Formula & Symmetry & Case & Functional & Result & experiment \\
\hline
Mn2Cr(BO3)3 & C2/c & - & HSE06 & E$_{form}$ -2.3 eV/atom & - \\
wurtzite AlP & P63mc & - & DD-r2SCANH & theoretical VBM–CBM gap 3.0 eV & AlP (F-43m): band gap 2.45 eV (300 K, indirect) \\
CuBe$_2$GaTe$_4$ (copper beryllium gallium telluride) & I-42m, no. 121 & (110)-oriented surface & r2SCAN+rVV10 & E$_{surf}$ 0.5 J/m² & - \\
silicon diselenide & P2$_1$/c, no. 14 & - & r2SCAN+D4 & bulk elastic modulus 16 GPa & - \\
PbBi$_{14}$TcAs$_8$S$_{12}$ & Cm, no. 8 & - & r2SCAN+rVV10 & cell volume per atom 26 Å³/atom & - \\
sodium lanthanum titanate & Pmn2$_1$, no. 31 & (010)-oriented surface & r²SCAN & ionization potential (IP) 6.8 eV & - \\
In$_{12}$Ga$_{11}$Si$_2$P$_{23}$ & P3m1, no. 156 & - & r2SCANh & theoretical VBM–CBM gap 0.7 eV & - \\
U$_4$Zr$_4$P$_7$ (uranium zirconium phosphide) & R3m, no. 160 & - & r²SCAN & bulk elastic modulus 101 GPa & - \\